Compound & Symmetry & Case & Theory & Remark & Result \\
\hline
MgAg4Sn & F-43m & - & optB88-vdW & doubtful: it includes the strain energy of another functional's geometry & energy of formation 0.0 eV/atom \\
WTiSi2 & Imm2 & +0.5% uniaxial strain along [001] & DFT-PBE & - & density of states within about 0.2 eV of the Fermi level 0.361 states/eV per atom; mean Fermi velocity 5.230 10⁵ m/s \\